Simulation summary

CoRh9Ir2 (P4/mmm)
functional: r²SCAN + SOC
μ_orb of Ir (spins ∥ c): 0.022 μ_B
mL(Ir) with spins along the a direction: 0.036 μ_B

Y2Fe3CoSi4 (P-4m2)
functional: r²SCAN + SOC
μ_orb of Co (spins ∥ c): 0.028 μ_B
mL(Co) with spins along the a direction: 0.023 μ_B

CsCrW2O8 (P-3m1)
functional: r²SCAN + SOC
m_orb(Cr) for M ∥ [−0.02 −0.04 1]: -0.056 μ_B

tetragonal Sc₂FeAu (P4/mmm, #123)
functional: r²SCAN + SOC
μ_orb of Sc (spins ∥ c): 0.009 μ_B
μ_orb of Fe (spins ∥ c): 0.058 μ_B
mL(Sc) with spins along the a direction: -0.012 μ_B
mL(Fe) with spins along the a direction: 0.061 μ_B